SiH2I2 on CoSi(100) with mixed Co/Si termination and an iPr-amd precoverage of 1.3 per nm², 1.56 nm² cell, iPr-amd: N,N'-diisopropylacetamidinate by rev-vdW-DF2 => shortest bond from adsorbate Si to surface Co 2.19 Å, shortest bond from adsorbate H to surface Co 1.54 Å, shortest bond from adsorbate I to surface Co 2.56 Å, longest I-Si bond length within the adsorbate 2.68 Å, longest Si-H bond length within the adsorbate 1.82 Å
interstitial-type H defect near the boundary of non-crystalline La2O3 on non-crystalline SiO2, 4.0 Å into the amorphous La2O3 from interface 1, bonded to 1 La + 1 O at charge +1, bonded to 3 La at charge -1 by TASK (remark: one site in one model; a metastable level in HSE06; includes a wider rearrangement of the stack; the H stays a proton, with its electrons on the stack's own atoms; a charge may be bound only by the small cell; the same calculation in HSE06 missed its lab check) => transition level above valence band of amorphous La2O3 (0/-1) 1.63 eV
4H-SiC (P63mc), N on C's site next to a vacancy of Si, on the hexagonal site of C and the quasi-cubic site of Si, net spin 1 μB at charge -2 and 0 μB at charge -3 by HSE06 + one-dimensional multiphonon theory (remark: such values missed their lab check badly, and real capture can be far faster) => direct multiphonon capture cross-section at 300 K (electron capture at charge -2) 7e-20 cm², direct multiphonon capture cross-section at 150 K (electron capture at charge -2) 6.4e-21 cm², direct multiphonon capture cross-section at 450 K (electron capture at charge -2) 2e-19 cm², direct multiphonon capture coefficient at 300 K (electron capture at charge -2) 1.4e-12 cm³/s, activation energy of the capture cross-section near 300 K (electron capture at charge -2) 0.07 eV
baddeleyite-type HfO2, oxygen divacancy (V_O–V_O), on the O site with 3 Hf neighbours at a mean 2.08 Å and the O site with 3 Hf neighbours at a mean 2.08 Å, net spin 1 μB at charge +3 and 0 μB at charge +2 by DD-r2SCAN (remark: the pair isn't bound at some charges; the host also self-traps holes; such values missed their lab check) => vertical emission energy if radiative (hole capture at charge +2) 2.82 eV, vertical photoionization energy (hole release from charge +3) 4.82 eV
gaseous SeCl(NiPr2), name: chloro(diisopropylamido)selenium by binary-encounter-Bethe (BEB) theory on Hartree-Fock orbitals with an ωB97M-V threshold (remark: not checked against measurements) => electron energy at the peak of the ionization cross section 73 eV
amorphous oxide with a metal composition of In:Ga:Zn = 1:3:6, O atom (neighbours Zn at 1.90 Å (which has 4 O), Zn at 1.93 Å (4 O), Zn at 2.06 Å (4 O), Ga at 2.06 Å (5 O); 3.17 Å from the defect) at interstitial H (charge -1; as H on metal; nearest metals Zn at 1.7 Å, Zn at 1.9 Å, Zn at 2.0 Å, Zn at 3.1 Å and Zn at 3.4 Å) by r2SCAN meta-GGA (remark: such values missed their lab check; a learned potential made the glass; usually not the lowest form at this charge; includes a lasting rearrangement of the glass) => quadrupole coupling C_Q of ¹⁷O 3.13 MHz, field-gradient asymmetry η 0.67
Ge at the (21-31) twin boundary in hcp Ru, substituting for Ru 0.9 Å from the boundary plane, one solute atom per 0.93 nm² by r2SCAN meta-GGA (remark: this method missed its lab check) => segregation energy from a substitutional site in bulk Ru (negative if bound) -1.05 eV
amorphous In-Ga oxide (In:Ga = 1:2), O atom (bonded to 2 In and 1 Ga; 3.03 Å from the defect) at an O vacancy (charge 0; the missing O was bonded to 1 In and 2 Ga; nearest metals Ga at 1.6 Å, In at 1.7 Å, Ga at 1.9 Å, Ga at 3.0 Å and Ga at 3.4 Å) by r2SCAN meta-GGA (remark: not checked against measurements; a learned potential made the glass; with the core hole its sign may differ) => initial-state O 1s binding-energy shift (relative to its element's mean in the defect-free film) 0.02 eV, initial-state O 1s binding-energy shift (relative to the same atom without the defect) -0.24 eV
bare iridium (111) substrate, band of the twist of CH2 bonded to two C (mixed with the wag of CH2 bonded to C and Ir; the higher in wavenumber of 2 such; one mode per cell) at the reacting site after the step Ru(EtCp)2 → C14H17Ru* + H* (Ru(EtCp)2 dissociates at a C-H bond of an ethyl's CH3), 1.0 nm² cell by r2SCAN+rVV10 (remark: not checked against measurements; the product may have lower forms) => infrared intensity (per cell, field normal to the surface) 0.9 km/mol
HfZrO4 (Pc), Sr on Hf's site next to a vacancy of O, polar orthorhombic phase, Hf and Zr in alternate (001) planes, charge +1, spin 1/2, on the O site with 2 Hf and 1 Zr at a mean 2.11 Å, about C1 symmetry, nucleus: Hf with 7 O at 2.09 to 2.23 Å, 3.81 Å from the atom with the most spin by r2SCAN on HSE06 geometries (remark: this charge is never the stable one) => net spin on the atom (in its Voronoi cell) -0.001 electrons
hydroxylated (101) face of α-cristobalite SiO2 with 4.9 OH nm⁻² present as single silanols, band of the Hf-O stretch of O bonded to Hf and Ti (mixed with the Hf-O stretch of OH bonded to Hf; one mode per cell) at the reacting site after the step Hf-O-H* + Ti(OMe)4 → Hf-O-Ti(OMe)3* + MeOH (earlier: HfCl4 binds at O-H and loses Cl as HCl, then H2O replaces the grafted group's Cl with OH, releasing HCl (three times)), 1.6 nm² cell by r2SCAN+rVV10 (remark: the product may have lower forms) => mean length of the stretching bonds 2.075 Å, Cartesian force constant between the bond's two atoms (along the bond) 8.1 eV/Å²
Si3N4 on (001) silicon, Si atom (bonded to 4 Si at 2.36 to 2.51 Å; 4.2 Å from the defect's centre; 8.1 Å into the Si from the other interface) at interstitial H (charge -1; 8.1 Å into the Si from the interface) in a stack by PBEsol ΔSCF on HSE06 geometries (remark: atoms' shifts narrowly missed their lab check; one small model of the interface; the frozen core made Si's shifts 12% too large in test molecules) => core-level Si 2p binding-energy shift (relative to the mean line inside the Si without the defect) -0.62 eV, initial-state part of the Si 2p shift (relative to the mean line inside the Si without the defect) -0.52 eV, final-state (screening) part of the Si 2p shift (relative to the mean line inside the Si without the defect) -0.10 eV